Simulation summary

MoTaSeTe<sub>3</sub> (P-3m1) | rev-vdW-DF2 | volume per atom: 24.8 A^3/atom
cadmium gallate spinel, +1% biaxial strain in the (001) plane, other dimensions held | DFT (PBEsol) | frequency of the lowest Γ-point optical mode (negative values denote imaginary frequencies): 126.1 cm^-1 | average electronic part of the relative permittivity: 4.680 | n<sub>∞</sub> (orientational average): 2.163
HfZrSe4 (P21/m) | HSE06@PBE | theoretical band gap: 1.60 eV
ZnMg<sub>3</sub>O<sub>4</sub> (Cmmm) | r2SCAN+rVV10 (remark: doubtful: it includes the strain energy of another functional's geometry) | E − E(C2/m): 0.74 meV per atom